Simulation summary

r2SCAN+rVV10 predicts that LiZnSi (space group P-6m2) has an energy relative to competing phases of 16 meV atom⁻¹ and an electronic DOS g(EF) of 0.14 per eV per atom.